Simulation summary

According to transition-state theory on r²SCAN+rVV10, the reaction C6H4N3* + H2 → benzotriazole + H* at a full inhibitor layer of benzotriazole (bound by benzotriazole + NH2* → C6H4N3* + NH3; 3.4 per nm²) on a-Si$_3$N$_4$ with 4.3 NH$_2$/nm² and 4.3 NH/nm² (10 Pa gas pressure, 1.16 nm² cell) (remark: this method missed its lab check on layers' densities and losses; its edge-sharing tetrahedra may be unusually reactive; one patch of a glass that a learned potential made; the slab has a lower form) has a common logarithm of k$_{des}$ in s⁻¹ for the volatile product at 250 °C of 9.1 and a decadic logarithm of the reaction probability per incident molecule at 250 °C of -25.1.

At the transition-state theory on HSE06-D3(BJ)//r²SCAN+rVV10 level, the reaction O-H* + SiH4 → O-SiH3* + H2 on methylated a-SiO$_2$ representing SiOCH, with surface densities of 2.8 nm⁻² for Si-CH$_3$ and 1.4 nm⁻² for OH (10 Pa gas pressure, 1.45 nm² cell) (remark: not checked against measurements; one patch of a glass that a learned potential made; the slab may have a lower form) shows a common logarithm of k$_{des}$ in s⁻¹ for the volatile product at 250 °C of 12.2.

According to transition-state theory on r²SCAN+rVV10, the reaction CHO2* + H* → HCOOH at a full inhibitor layer of HCOOH (bound by HCOOH + OH* → CHO2* + H2O; 4.5 per nm²) on amorphous Al$_2$O$_3$ with 7.2 OH per 100 Å² of surface (A = 1.11 nm² per cell) (remark: this method missed its lab check on layers' densities and losses; one patch of a glass that a learned potential made; other bonds change too; the slab has a lower form) has a common logarithm of k$_{des}$ in s⁻¹ for the volatile product at 250 °C of 12.5.

According to transition-state theory on r²SCAN+rVV10, the reaction C4H7O2* + H* → nPrCOOH at a full inhibitor layer of butanoic acid (bound by nPrCOOH + OH* → C4H7O2* + H2O; 5.0 per nm²) on amorphous HfO$_2$ with 6.7 OH per 100 Å² of surface (A = 1.19 nm² per cell) (remark: this method missed its lab check on layers' densities and losses; one patch of a glass that a learned potential made) has a common logarithm of k$_{des}$ in s⁻¹ for the volatile product at 250 °C of 7.9.

At the transition-state theory on rev-vdW-DF2//r²SCAN+rVV10 level, the reaction Si-H* + SiH3Me → Si-SiH2Me* + H2 (SiH3Me = methylsilane) on H-terminated Si(110) (one H per top-layer Si atom) (10 Pa gas pressure, 1.25 nm² cell) (remark: not checked against measurements) shows a common logarithm of k$_{des}$ in s⁻¹ for the volatile product at 250 °C of 11.5.